1. Cu segregated to the Σ7 (213̄0)[0001] symmetric tilt GB in hexagonal close-packed Ru, replacing Ru, 3.28 solute atoms per nm²: LAK + Landauer transport (remark: the same calculation in r2SCAN missed its lab check on pure metals' clean boundaries; the solute changed the boundary's structure; may not be converged) specific resistance added to the clean boundary's 0.029 fΩ m², specific resistance 0.608 fΩ m², mean electron reflection probability 47.1 %, Landauer conductance per area 0.7750 ×10¹⁵ S/m²
2. a-SiO₂ with a surface OH coverage of 4.1 per nm², reaction O-[C6H15Si]* + MoO2Cl2 → O-MoOCl2(O[C6H15Si])* at a full inhibitor layer of butyl(dimethylamino)dimethylsilane (bound by SiMe2(nBu)(NMe2) + H* → SiC6H15* + C2H7N; 2.1 per nm²), simulation cell cross-section 1.45 nm²: r2SCAN+rVV10 (remark: not checked against measurements; one patch of a glass that a learned potential made; the slab has a lower form) transition-state energy (relative to the separated reactants) 1.34 eV, activation barrier (from the adsorbed state) 1.88 eV, reaction energy (from the separated reactants to the adsorbed products) -0.48 eV